Calculated properties

GGA-PBEsol predicts that L12 MnPt3 (Pm-3m) has a crystallographic density Dx of 18.36 g cm⁻³, a mean nearest-neighbour distance of 2.736 Å, a cell parameter a of 3.869 Å and an average Pt-site bond length (12 nearest neighbors) of 2.736 Å. When MnPt3 (Pm-3m) is measured, a = 3.9 Å (cP4).
GGA-PBEsol predicts that Mg2CdCaS4 (Cm) has a crystallographic density Dx of 2.745 g cm⁻³, a mean nearest-neighbour distance of 2.483 Å, a cell parameter a of 15.16 Å, a cell parameter along the b axis of 4.151 Å, a unit cell dimension c of 7.151 Å and a lattice angle β of the conventional cell of 117.7 deg.
GGA-PBEsol gives Na2Li2TeSe (R3m) a crystallographic density Dx of 2.984 g cm⁻³, a mean nearest-neighbour distance of 2.816 Å, a cell parameter a of 4.722 Å, a unit cell dimension c of 23.04 Å and an average Te-site bond length (8 nearest neighbors) of 2.946 Å.
GGA-PBEsol gives TiWO5 (Pm) a crystallographic density Dx of 5.728 g cm⁻³, a mean nearest-neighbour distance of 1.874 Å, a cell parameter a of 3.791 Å, a cell parameter along the b axis of 3.757 Å, a unit cell dimension c of 6.618 Å and a lattice angle β of the conventional cell of 106.6 deg.